Mn$_{2}$Se$_{6}$Ti in #12; r²SCAN+rVV10; layer thickness between outermost nuclei 3.03 Å; layer spacing in the crystal 6.13 Å; shortest contact between layers 3.72 Å
Bi$_{3}$Cl$_{7}$Po in #156; r²SCAN+rVV10; layer thickness between outermost nuclei 3.72 Å; layer strain when freed 0.6 %; layer spacing in the crystal 6.29 Å; shortest contact between layers 3.63 Å
Li$_{2}$C$_{5}$O$_{5}$·2H$_{2}$O in #15; r²SCAN+rVV10; layer thickness between outermost nuclei 6.84 Å; layer spacing in the crystal 7.15 Å; shortest contact between layers 1.67 Å
Sn2Te2Se in R-3m; r²SCAN+rVV10; layer thickness between outermost nuclei 6.78 Å; layer strain when freed 0.0 %; layer spacing in the crystal 9.88 Å; shortest contact between layers 3.87 Å